First-principles data

r²SCAN+rVV10 predicts that a free-standing Hf<sub>0.5</sub>Zr<sub>0.5</sub>O<sub>2</sub> slab (parent phase: monoclinic P21/c, orientation: (110), cation layers: 8) (alternating planes of hafnium and zirconium, subjected to a biaxial strain of +1.5%, pristine surfaces) (remark: this method missed its lab check) has a cation interlayer relaxation Δd_1,2 vs. bulk (counted from the higher-E<sub>vac</sub> surface) of -17.9 %, a cation interlayer relaxation Δd_2,3 vs. bulk (counted from the higher-E<sub>vac</sub> surface) of 7.8 %, a cation interlayer relaxation Δd_3,4 vs. bulk (counted from the higher-E<sub>vac</sub> surface) of -5.8 %, a cation interlayer relaxation Δd_4,5 vs. bulk (counted from the higher-E<sub>vac</sub> surface) of 3.2 %, a cation interlayer relaxation Δd_5,6 vs. bulk (counted from the higher-E<sub>vac</sub> surface) of -5.8 % and a cation interlayer relaxation Δd_6,7 vs. bulk (counted from the higher-E<sub>vac</sub> surface) of 7.5 %.
r²SCAN+rVV10 gives a free-standing (100) film of 8 cation layers cut from polar orthorhombic (Pca21) HfO2 (polar axis c, bare) (remark: this method missed its lab check) a percent change in the distance between cation planes 1 and 2 with respect to the bulk (counting inward from each surface and averaging the two) of 1.3 %, a percent change in the distance between cation planes 2 and 3 with respect to the bulk (counting inward from each surface and averaging the two) of 0.7 %, a percent change in the distance between cation planes 3 and 4 with respect to the bulk (counting inward from each surface and averaging the two) of 0.3 % and a percent change in the distance between cation planes 4 and 5 with respect to the bulk (counting inward from each surface and averaging the two) of 0.2 %.
r²SCAN+rVV10 predicts that a free-standing (100) film of 6 cation layers cut from monoclinic (P21/c) ZrO2 (with 1 × (O added as a peroxide) on each face per 28 Å² cell) (remark: not checked against measurements) has a percent change in the distance between cation planes 1 and 2 with respect to the bulk (counting inward from each surface and averaging the two) of -1.4 %, a percent change in the distance between cation planes 2 and 3 with respect to the bulk (counting inward from each surface and averaging the two) of 0.3 % and a percent change in the distance between cation planes 3 and 4 with respect to the bulk (counting inward from each surface and averaging the two) of -0.1 %.